Simulation summary

In$_{4}$AlAsSb$_{4}$ (space group Imm2, no. 44) was studied in DFT (r2SCAN), where its calculated band gap equals 0.25 eV.
a (0 1 0)-oriented LiC$_{2}$HO$_{2}$ surface (space group P$\bar{1}$, no. 2) (thickness t = 14.1 Å) was studied in HSE12, where its calculated band gap equals 4.95 eV.
a (0 1 0)-oriented BaCu$_{2}$HfSe$_{4}$ surface (space group I222, no. 23) (thickness t = 11.5 Å) was studied in DFT (r2SCAN), where its calculated band gap equals 1.76 eV.
a (1 0 0)-oriented CaScTaIr$_{2}$ surface (space group I$\bar{4}$m2, no. 119) (thickness t = 4.3 Å) was studied in hybrid DFT (HSE06), where its calculated band gap equals 0.00 eV.
Within hybrid DFT (HSE06), Ru$_{2}$AuAl$_{3}$ (space group P4/mmm, no. 123) is found to have a calculated band gap of 0.00 eV.
a (1 0 0)-oriented YSc$_{2}$N$_{3}$ surface (space group P2$_{1}$/m, no. 11) (thickness t = 5.6 Å) was studied in hybrid DFT (HSE06), where its calculated band gap equals 0.71 eV.
Within HISS, the (100) surface of Fe2Co5Ge (space group Pbam) (12.2 Å film) is found to have a calculated band gap of 0.00 eV.
Within hybrid DFT (HSE06), ScCoRhSn (space group Pmmm, no. 47) is found to have a calculated band gap of 0.00 eV.
Rb$_{2}$TcBr$_{2}$I$_{4}$ (space group C2/m, no. 12) was studied in hybrid DFT (HSE06), where its calculated band gap equals 0.00 eV.
Within HISS, a (1 0 0)-oriented Sr$_{4}$Au$_{2}$N surface (space group I4/mmm, no. 139) (thickness t = 12.6 Å) is found to have a calculated band gap of 0.00 eV.
Within PBEsol+DMFT, Co$_{2}$Ga$_{2}$Ge (space group P$\bar{3}$m1, no. 164) is found to have a calculated band gap of 0.00 eV.
Within hybrid DFT (HSE06), BaSr$_{2}$AlO (space group P4/mmm, no. 123) is found to have a calculated band gap of 0.00 eV.
Within hybrid DFT (HSE06), a (1 0 0)-oriented potassium bisulfide surface (space group Cmcm, no. 63) (thickness t = 7.0 Å) is found to have a calculated band gap of 4.04 eV.
A (110)-oriented slab of CaScZnGa (t ≈ 7 Å, outermost Ca atoms replaced with La) was studied in hybrid DFT (HSE06), where its calculated band gap equals 0.00 eV.
NiSeS (space group P2$_{1}$3, no. 198) was studied in DFT (r2SCAN), where its calculated band gap equals 0.00 eV.
Within HSE06+D3(BJ), GdSI (space group Pmmn, no. 59) is found to have a calculated band gap of 3.18 eV.
Zn$_{2}$Ta$_{3}$NbN$_{8}$ (space group R$\bar{3}$m, no. 166) was studied in DFT (PBEsol) (remark: doubtful: the gap is so narrow that the bands may be crossed or inverted), where its calculated band gap equals 0.10 eV.
Within hybrid DFT (HSE06), a (10-11) film of FeSn (about 8 Å thick, with In for the outermost Sn) is found to have a calculated band gap of 0.00 eV.
SrTe$_{3}$ (space group P$\bar{4}$2$_{1}$m, no. 113) was studied in PBEsol+D3(BJ), where its calculated band gap equals 0.22 eV.
a (1 1 0)-oriented NiAlGe surface (space group F$\bar{4}$3m, no. 216) (thickness t = 5.9 Å) was studied in DFT (r2SCAN), where its calculated band gap equals 0.00 eV.
a (11$\bar{2}$0)-oriented SrCa$_{3}$Cu$_{4}$ surface (space group P3m1, no. 156) (thickness t = 10.4 Å) was studied in hybrid DFT (HSE06), where its calculated band gap equals 0.00 eV.
Within DFT (r2SCAN), a (1 0 0)-oriented Zr$_{2}$PdAl$_{2}$ surface (space group P4/mbm, no. 127) (thickness t = 12.9 Å) is found to have a calculated band gap of 0.00 eV.
Within HSEsol+SOC, a (1 0 1)-oriented SrRuZnP surface (space group P4/nmm, no. 129) (thickness t = 11.1 Å) is found to have a calculated band gap of 0.00 eV.
Within HSEsol, the (100) surface of CuTa2O6 (space group P-1) (10.9 Å film) (remark: not the ground state) is found to have a calculated band gap of 3.20 eV. When bulk CuTa2O6 (phase not stated) is measured, the band gap is 2.4 eV.